{"formula": "a 6-atom Mg cluster on Ag(111)", "case": "lowest heaped or upright form", "xc": "r²SCAN+rVV10", "shortest Mg-Mg distance within the cluster [Å]": 2.93, "shortest distance to a surface Ag atom [Å]": 2.65, "net Hirshfeld spin moment on the cluster [μB]": 0.0, "adhesion energy against the free cluster frozen in this shape (positive if bound) [eV]": 8.00}
{"formula": "a 6-atom Mg cluster on bare CoSi2(111), ending in a Si-Co-Si trilayer", "case": "lowest flat-lying form", "xc": "r²SCAN+rVV10", "shortest Mg-Mg distance within the cluster [Å]": 2.88, "shortest distance to a surface Co atom [Å]": 2.50, "net Hirshfeld spin moment on the cluster [μB]": 0.4, "adhesion energy against the free cluster frozen in this shape (positive if bound) [eV]": 13.13}
{"formula": "a 4-atom Mg cluster on bare ZrN(100)", "case": "lowest flat-lying form", "xc": "r²SCAN+rVV10", "shortest Mg-Mg distance within the cluster [Å]": 3.09, "shortest distance to a surface N atom [Å]": 2.20, "net Hirshfeld spin moment on the cluster [μB]": 0.4, "adhesion energy against the free cluster frozen in this shape (positive if bound) [eV]": 6.42}
{"formula": "3-atom Mg nanocluster on ML h-BN", "case": "most favorable stacked or standing-up configuration", "xc": "r²SCAN+rVV10", "shortest Mg-Mg distance within the cluster [Å]": 3.24, "shortest distance to a surface N atom [Å]": 3.87, "net Bader charge on the cluster [e]": 0.10, "net Hirshfeld spin moment on the cluster [μB]": 0.0, "adhesion energy against the free cluster frozen in this shape (positive if bound) [eV]": 0.28}
{"formula": "supported Mg_3 cluster on θ-TaN(0001) terminated by a complete NH layer at the next N positions", "case": "most favorable stacked or standing-up configuration", "xc": "DFT-PBEsol", "remark": "an idealized termination", "shortest Mg-Mg distance within the cluster [Å]": 3.14, "shortest distance to a surface N atom [Å]": 2.07, "net Bader charge on the cluster [e]": 2.27, "net Hirshfeld spin moment on the cluster [μB]": 0.0, "adhesion energy against the free cluster frozen in this shape (positive if bound) [eV]": 3.86}
{"formula": "cluster of 2 Mg atoms on the bare GaAs(110) surface", "case": "most favorable stacked or standing-up configuration", "xc": "r²SCAN+rVV10", "shortest Mg-Mg distance within the cluster [Å]": 3.05, "shortest distance to a surface Ga atom [Å]": 2.62, "net Bader charge on the cluster [e]": 1.38, "net Hirshfeld spin moment on the cluster [μB]": 0.0, "adhesion energy against the free cluster frozen in this shape (positive if bound) [eV]": 2.03}
{"formula": "magnesium cluster (n = 4) on a bare monoclinic-phase HfO₂(-111) substrate", "case": "minimum-energy surface-parallel geometry", "xc": "r²SCAN+rVV10", "remark": "the flat form isn't level", "shortest Mg-Mg distance within the cluster [Å]": 2.92, "shortest distance to a surface O atom [Å]": 1.94, "net Hirshfeld spin moment on the cluster [μB]": 0.3, "adhesion energy against the free cluster frozen in this shape (positive if bound) [eV]": 4.54}